Calculated properties

According to DFT-r2SCAN, ordered NaBiZr0.5Ti1.5O6 (P4, #75) has a density ρ of 6.21 g/cm^3, a signed distance to the hull of all other phases (positive above) of 58 meV atom⁻¹ and a cohesive energy per atom of 5.68 eV atom⁻¹.

At the r2SCAN+rVV10 level, Fm-3m Mg2Ge(111) on Fd-3m Ge(111) shows a work of interfacial separation of 1.18 J/m2, a minimum interfacial distance of 2.64 Å and an interface dipole of -1.75 eV.

According to DFT-r2SCAN, a (211) slab of D03 W3Ta has an electron work function of 4.2 eV.

According to r2SCAN+rVV10, ML antimonene on a PtTe2 electrode has a work of adhesion W_adh for rigid separation of 0.334 J/m2, an out-of-plane spacing between the 2D layer and the electrode of 3.04 Å, a contact work function of 4.43 eV and a change in vacuum level upon adsorption of the 2D material of -0.0941 eV.

According to r2SCAN+rVV10, orthorhombic antiperovskite Ba3GeO(010)/tetragonal TeO2(100) has a work of interfacial separation of 2.30 J/m2, a minimum interfacial distance of 1.89 Å and an interface dipole of -2.05 eV.

According to r2SCAN+rVV10 with HSE06 band edges, cubic SrO(100) on hexagonal GaN(10-10) has an Ev(SrO) - Ev(GaN) of -1.24 eV and an Ec(SrO) - Ec(GaN) of 0.339 eV.

At the HSE06+SOC level, the In0.4375Al0.5625P0.625Sb0.375–InP heterointerface on InP(110) shows an Ev(In0.4375Al0.5625P0.625Sb0.375) - Ev(InP) of 0.437 eV and a calculated energy gap of InP of 1.38 eV.

At the r2SCAN with HSE06 band edges level, RhGe on AlAs(001) (remark: this method failed a lab check: a barrier's change between two contacts on one III–V crystal; this method failed a lab check: a barrier's change between two nitrides or other such compounds on Si or Ge) shows a ΦBn of 0.979 eV and a ΦBp of 1.01 eV.

According to r2SCAN+rVV10, body-centered cubic Na(111)/hexagonal AlN(0001)A, coincidence cell 3 (remark: this method failed a lab check: work of separation) has a work of interfacial separation of 1.35 J/m2.

According to r2SCAN+rVV10 with HSE06 band edges, trigonal MgBr2(0001) on hexagonal MoS2(0001), coincidence cell 2 has an Ev(MgBr2) - Ev(MoS2) of -2.27 eV and an Ec(MgBr2) - Ec(MoS2) of 1.74 eV.

At the r2SCAN+rVV10 level, P-3m1 MgCl2(0001) on P-421m AgYTe2(100) shows a work of interfacial separation of 0.115 J/m2, a minimum interfacial distance of 3.54 Å and an interface dipole of -0.0170 eV.

At the r2SCAN+rVV10 level, cubic LiBr(110)/InSe(0001) (P63/mmc) shows a work of interfacial separation of 0.166 J/m2, a minimum interfacial distance of 3.54 Å and an interface dipole of 0.154 eV.

According to DFT-r2SCAN, FeTiSb (F-43m, #216) has a formation energy per atom of -0.4 eV atom⁻¹.

At the r2SCAN+rVV10 with HSE06 band edges level, tetragonal BiOBr(001) on trigonal MgBr2(0001) shows an Ev(BiOBr) - Ev(MgBr2) of 0.120 eV and an Ec(BiOBr) - Ec(MgBr2) of -2.54 eV.

At the r2SCAN+rVV10 level, hexagonal GaN(11-20)/cubic ZrO2(110), coincidence cell 3 shows a work of interfacial separation of 1.49 J/m2, a minimum interfacial distance of 1.83 Å and an interface dipole of 1.60 eV.

At the r2SCAN+rVV10 level, hexagonal MgB2(0001)/trigonal Mg3Sb2(0001) (remark: this method failed a lab check: work of separation) shows a work of interfacial separation of 1.82 J/m2.